[MACE-MPA-0 (machine-learned potential)] W2ReMoS7Se [Pm] (remark: doubtful: it includes the strain energy of another functional's geometry): mixing enthalpy with respect to Pm W2Mo2S7Se and Pm W2Re2S7Se = 1.591 meV per atom
[LDA] LiBiHf2O6 [R3]: formation enthalpy = -3.1 eV atom⁻¹